DFT results

Zn$_2$SnSiAs$_4$ in I-4 by r²SCAN → Si rms vibrational amplitude per axis at 0 K 4.8 pm, Si rms vibrational amplitude per axis at 300 K 8.6 pm, Zn rms vibrational amplitude per axis at 0 K 4.8 pm, Zn rms vibrational amplitude per axis at 300 K 10.7 pm, As rms vibrational amplitude per axis at 0 K 4.1 pm, As rms vibrational amplitude per axis at 300 K 8.9 pm
brownmillerite Ca$_2$Cr$_2$O$_5$, for T = 300 K by r²SCAN+U → intragrain lattice thermal conductivity along a for a grain size of 100 nm 3.0 W/(m·K), b-axis κ$_{ph}$ within one 100 nm crystallite 3.2 W/(m·K), c-axis lattice thermal conductivity of a single 100 nm grain 2.9 W/(m·K)
BaSr$_3$Bi$_2$O in I4mm by HSE → high-frequency dielectric constant 8.09, RI 2.84, birefringence Δn 0.113, reflectivity below the band gap 0.230, clamped-ion polarisability 38.3 Å³ per formula unit
BaSeS$_2$ in P-42$_1$m, for T = 300 K by r²SCAN+rVV10 → median mean free path Λ of thermal energy carriers 30 nm, median speed of heat-carrying phonons 2.2 km/s, median τ of heat-carrying phonons 11 ps
SrCaZnSbAs in Cmc2$_1$ by r²SCAN+rVV10 and r²SCAN → maximum e$_{33}$ over all directions 0.65 C m⁻², maximum longitudinal piezoelectric strain constant 18.3 pC/N, maximum shear piezoelectric coefficient d 32.2 pC/N, magnitude of the hydrostatic piezoelectric coefficient d$_h$ 0.5 pC/N, maximum longitudinal piezoelectric voltage coefficient 102 mV m/N, maximum thickness-mode electromechanical coupling coefficient k_t² 4.1 %
Ag2GaBS4 in I-4, holes by r²SCAN + spin-orbit coupling → Seebeck coefficient S at T = 300 K and doping concentration 1e+18 cm⁻³ 612 uV/K, Seebeck coefficient S at T = 300 K and doping concentration 1e+19 cm⁻³ 415 uV/K, Seebeck coefficient S at T = 300 K and doping concentration 1e+20 cm⁻³ 230 uV/K, Seebeck coefficient S at T = 300 K and doping concentration 1e+21 cm⁻³ 103 uV/K
α′H-Ca2SiO4 in Pnma by r²SCAN → frequency of the most intense IR-active phonon 921 cm-1, infrared intensity I$_{IR}$ of the strongest IR-active phonon 834 km/mol, IR intensity summed over all modes 4692 km/mol, frequency of the highest polar LO mode 1017 cm-1
Ti$_7$SiN$_8$ in Fm-3m, for T = 600 K by r²SCAN → median mean free path Λ of thermal energy carriers 34 nm, median speed of heat-carrying phonons 5.2 km/s, median τ of heat-carrying phonons 5.8 ps
CuZn$_2$InSe$_4$ in I-42m by r²SCAN → F$_{vib}$(50 K) 26 meV atom⁻¹, F$_{vib}$(100 K) 21 meV atom⁻¹, F$_{vib}$(200 K) -2 meV atom⁻¹, F$_{vib}$(298 K) -36 meV atom⁻¹, F$_{vib}$(600 K) -183 meV atom⁻¹, F$_{vib}$(1000 K) -439 meV atom⁻¹
Hf$_2$N$_2$Se in P-3m1 by r²SCAN → root-mean-square displacement of hafnium along the c axis at 298 K 0.058 angstrom, u$_{rms}$,⊥c(Hf, 298 K) 0.055 angstrom, root-mean-square displacement of nitrogen along the c axis at 298 K 0.064 angstrom, u$_{rms}$,⊥c(N, 298 K) 0.065 angstrom, root-mean-square displacement of selenium along the c axis at 298 K 0.068 angstrom, u$_{rms}$,⊥c(Se, 298 K) 0.075 angstrom
Sc$_3$O$_2$F$_5$ in Pnma, for T = 300 K by r²SCAN → intragrain lattice thermal conductivity along a for a grain size of 100 nm 5.2 W/(m·K), b-axis κ$_{ph}$ within one 100 nm crystallite 2.7 W/(m·K), c-axis lattice thermal conductivity of a single 100 nm grain 3.6 W/(m·K)
Ru7B3 in P63mc, Ru 3d core level, reference: ruthenium, in space group 194 by r²SCAN → E$_B$ referred to the Fermi level 279.94 eV, core-level shift (CLS) -0.06 eV, ΔBE (initial-state contribution) -0.02 eV, final-state contribution to the core-level shift -0.05 eV
MgTi$_3$N in Pm-3m by r²SCAN → superconducting gap Δ 0.022 meV, superconducting London penetration depth 71 nm, superconducting coherence length 2300 nm, electronic heat capacity coefficient renormalised by electron-phonon coupling 9.2 mJ/(K² mol of formula units), density of states at the Fermi level for both spins 0.58 per eV per atom, Drude plasma frequency 3.2 eV
In$_3$AsSe$_2$S in Pmn2$_1$ by r²SCAN+rVV10 and r²SCAN → maximum e$_{33}$ over all directions 0.27 C m⁻², maximum longitudinal piezoelectric strain constant 6.7 pC/N, maximum shear piezoelectric coefficient d 14.9 pC/N, magnitude of the hydrostatic piezoelectric coefficient d$_h$ 0.7 pC/N, maximum longitudinal piezoelectric voltage coefficient 70.5 mV m/N, maximum thickness-mode electromechanical coupling coefficient k_t² 1.4 %
KNaTe in Pnma, at 300 K by r²SCAN+rVV10 → cubic anharmonic force as a percentage of the harmonic force at classical thermal displacements 26, percent of heat-carrying phonon scattering due to four-phonon processes 11, percentage contribution of tunneling to thermal conductivity 7
TiFeIrAl in F-43m, for T = 600 K by r²SCAN → cubic anharmonic force as a percentage of the harmonic force at classical thermal displacements 13, percent of heat-carrying phonon scattering due to four-phonon processes 5, percentage contribution of tunneling to thermal conductivity 1
KSe$_3$ in C2 by r²SCAN + spin-orbit coupling (remark: The undoped crystal's own electrons and holes change the coefficient by 10 μV/K or more up to 10¹⁸ per cm³ at 600 K and up to 10¹⁹ at 900 K, and the second set's often at heavier doping and lower temperature too. Those values, of which some even have their sign reversed, hang on the gap, and on giving electrons and holes the same relaxation time. r2SCAN usually makes a gap too narrow. HSE06 gives these bands a gap of 1.12 eV) → σ$_3$/τ (undoped, 300 K) 4.5e-06 ×10¹⁸ per Ω m s, σ$_3$/τ (undoped, 600 K) 0.0069 ×10¹⁸ per Ω m s, σ$_3$/τ (undoped, 900 K) 0.10 ×10¹⁸ per Ω m s
K$_2$HgO$_2$ in I4/mmm, for T = 300 K by r²SCAN → median mean free path Λ of thermal energy carriers 33 nm, median speed of heat-carrying phonons 1.6 km/s, median τ of heat-carrying phonons 18 ps
half-Heusler ThPtSn, CB electrons by r²SCAN + spin-orbit coupling (remark: The undoped crystal's own electrons and holes change the coefficient by 10 μV/K or more up to 10¹⁸ per cm³ at 600 K and up to 10¹⁹ at 900 K, and the second set's often at heavier doping and lower temperature too. Those values hang on the gap, and on giving electrons and holes the same relaxation time. HSE06 gives these bands a gap of 0.95 eV) → Seebeck coefficient S at T = 600 K and doping concentration 1e+18 cm⁻³ -647 uV/K, Seebeck coefficient S at T = 600 K and doping concentration 1e+19 cm⁻³ -488 uV/K, Seebeck coefficient S at T = 600 K and doping concentration 1e+20 cm⁻³ -296 uV/K, Seebeck coefficient S at T = 600 K and doping concentration 1e+21 cm⁻³ -140 uV/K
β-VO(SO4) in Pnma by r²SCAN+U → average frequency weighted by the V partial VDOS 330 cm-1, average frequency weighted by the S partial VDOS 693 cm-1, average frequency weighted by the O partial VDOS 512 cm-1
SrZn$_2$Sb$_2$ in P-3m1 by r²SCAN+rVV10 → pressure derivative of the highest mode frequency 5.7 cm-1/GPa, Gruneisen parameter of the highest phonon mode 1.64, lowest mode Grüneisen parameter γ$_i$, excluding modes below 50 cm-1 1.2, bulk modulus B 50 GPa
D019 MoRh$_3$ by r²SCAN → electron-phonon coupling parameter λ$_{ep}$ 0.46, relative contribution of the three lowest phonon branches to λ 14 %, superconducting transition temperature 1.1 K, T$_c$ (anisotropic) 1.2 K, superconducting transition temperature from the McMillan formula 1.2 K, Tc (Allen-Dynes) 1.2 K
potassium tetrafluoroindate in Pnma by r²SCAN → mean K on-site force constant 37 N/m, mean In on-site force constant 362 N/m, mean F on-site force constant 106 N/m
GeVO$_4$ in I-4 by r²SCAN+U → mean Ge on-site force constant 563 N/m, mean V on-site force constant 555 N/m, mean O on-site force constant 272 N/m